Calculated properties

r²SCAN+rVV10 run on Cs2TlTeSe [P21/m] finished: DOS at E_F with SOC = 0.14 per eV per atom
r²SCAN+rVV10 run on LiAuIn2Te4 [I-42m, No. 121] finished: cell volume per atom = 32.4 Å^3/atom